{"formula": "BiCu3S3", "sg": "P212121", "xc": "r²SCAN", "modulus of rigidity [GPa]": 14, "E-modulus [GPa]": 39}
{"formula": "InSnBr4", "sg": "C2/m", "xc": "r²SCAN", "modulus of rigidity [GPa]": 5, "E-modulus [GPa]": 13}
{"formula": "calcium magnesium molybdenum sulfide (CaMgMo6S8)", "sg": "P1, No. 1", "xc": "r²SCAN+rVV10", "modulus of rigidity [GPa]": 34, "E-modulus [GPa]": 90}
{"formula": "Cu4Ge3O12As", "sg": "Pmm2, No. 25", "xc": "r²SCAN", "modulus of rigidity [GPa]": 23, "E-modulus [GPa]": 58}
{"formula": "Zn2Ca5Sr2As2Se6", "sg": "P-3m1, No. 164", "xc": "r²SCAN+rVV10", "modulus of rigidity [GPa]": 36, "E-modulus [GPa]": 89}
{"formula": "Sc8As3Se4", "sg": "C2/m, No. 12", "xc": "r²SCAN", "modulus of rigidity [GPa]": 54, "E-modulus [GPa]": 132}
{"formula": "titanium nitride (Ti7N9)", "sg": "C2/m, No. 12", "xc": "r²SCAN", "modulus of rigidity [GPa]": 147, "E-modulus [GPa]": 365}
{"formula": "CaTa2O6 (calcium metatantalate)", "sg": "P42/mnm, No. 136", "xc": "r²SCAN", "modulus of rigidity [GPa]": 82, "E-modulus [GPa]": 215}